According to rVV10, orthorhombic Ga2AlSb3 in Imm2, no. 44 (remark: doubtful: it includes the strain energy of another functional's geometry) has a formation energy from the elements of -0.13 eV atom⁻¹.

According to SevenNet-l3i5 (machine-learned potential), BiSbAsPO8 in Pm has a formation energy from the elements of -1.58 eV atom⁻¹.

At the PBEsol level, rhombohedral Ga2AlInO6 in R3, no. 146 shows a formation energy from the elements of -2.14 eV atom⁻¹.

According to PET-OMat-S+D3(BJ) (machine-learned potential), an ultrathin sheet of monoclinic SnGeSb4Te8 in Cm, no. 8 (1-layer) has a formation energy from the elements of -0.08 eV atom⁻¹.

At the PBEsol level, orthorhombic BaSrHgBi2 in Ima2, no. 46 shows a formation energy from the elements of -0.73 eV atom⁻¹.

At the PBE level, GaAl5Sb6 in Pmm2 shows a formation energy from the elements of -0.16 eV atom⁻¹.

At the vdW-DF-cx level, tetragonal LaYScAlO6 in I-4, no. 82 (remark: doubtful: it includes the strain energy of another functional's geometry) shows a formation energy from the elements of -3.66 eV atom⁻¹.

According to PBE, corundum-type diindium trioxide has a formation energy from the elements of -1.53 eV atom⁻¹. When it is measured, the formation enthalpy is -925.92 kJ/mol, or -1.9193 eV/atom (α, 298 K).

According to SevenNet-0 (machine-learned potential), rhombohedral In2GaAl2P5 in R3m, no. 160 has a formation energy from the elements of -0.40 eV atom⁻¹.

At the PET-OMAD-S (machine-learned potential) level, SrCl2 in Pnnm shows a formation energy from the elements of -2.50 eV atom⁻¹. Experiment gives SrCl2 (cubic, Fm-3m) a formation enthalpy of -2.864 eV/atom (298 K).

At the PBEsol level, hexagonal TiCo6Si2Ge4 in P-6m2, no. 187 shows a formation energy from the elements of -0.45 eV atom⁻¹.

According to RPBE, ferroelectric lithium metaniobate in R3c, no. 161 (remark: doubtful: it includes the strain energy of another functional's geometry) has a formation energy from the elements of -2.43 eV atom⁻¹. As measured, it has a formation enthalpy of -1338 kJ/mol, or -2.774 eV/atom.

According to SevenNet-l3i5 (machine-learned potential), rhombohedral BiRuO3 in R3c, no. 161 has a formation energy from the elements of -0.93 eV atom⁻¹.

According to LDA, HfWO5 in Cc has a formation energy from the elements of -3.03 eV atom⁻¹.

According to PBEsol, rhombohedral La2AlGaO6 in R-3, no. 148 (remark: doubtful: it includes the strain energy of another functional's geometry) has a formation energy from the elements of -3.17 eV atom⁻¹.

At the LDA level, monoclinic Sn2GeSi in Cm, no. 8 (remark: doubtful: it includes the strain energy of another functional's geometry) shows a formation energy from the elements of 0.16 eV atom⁻¹.